crystal & system & method & remark & harmonic wavenumber of the band's lowest mode [cm-1] & harmonic wavenumber of the band's highest mode [cm-1] \\
\hline
alpha-cristobalite SiO$_{2}$ (101) surface carrying 4.9 × 10¹⁴ single silanols/cm² & band of the Si-O stretch of OH bonded to Si (mixed with the motion of the slab's own bonds; 3 modes per cell) at the reacting site after the step Y-O-H* + HfCl4 → Y-O-HfCl3* + HCl (earlier: YCp3 binds at O-H and loses Cp as CpH, then H2O replaces the grafted group's Cp with OH, releasing CpH (twice)), 1.6 nm² supercell & r2SCAN+rVV10 & such values missed their lab check in r2SCAN+rVV10; one OH had gained or lost an atom beforehand, which the equation doesn't show; the product may have lower forms & 902 & 942 \\